DFT results

coincidence interface of tetragonal WSi2(110) with Ta-terminated WC-type TaN(0001), matched at 4:9 surface cells, rotated by 0.2°, TaN strained by 3.1% and 2.3% by r2SCAN (remark: not checked against measurements; an idealized interface) -> work of cleaving inside the WSi2, leaving its interfacial layer attached 4.04 J/m²